Simulation summary

As measured, La2NiO4 (phase not stated) has an ordered moment of 1.68 μB (for Ni, neutron diffraction). When La2NiO4 [I4/mmm] is calculated with DFT-r2SCAN (remark: not the ground state), the average DOS within approximately ±0.2 eV of the Fermi level is 0.035 states/eV per atom, the electron spin polarization in an energy window around E_F is 39.32 % and the max. atomic spin moment m_s is 1.659 μ_B.
When Co4Pt3Ni [Immm, No. 71] is calculated with DFT-PBEsol, the average DOS within approximately ±0.2 eV of the Fermi level is 1.109 states/eV per atom, the electron spin polarization in an energy window around E_F is -59.84 % and the max. atomic spin moment m_s is 1.813 μ_B.
When SnReS4 [P2/m, No. 10] is calculated with optB88-vdW, the average DOS within approximately ±0.2 eV of the Fermi level is 0.667 states/eV per atom.
When AuPd4In [Cmmm, No. 65] is calculated with HLE17, the average DOS within approximately ±0.2 eV of the Fermi level is 0.289 states/eV per atom.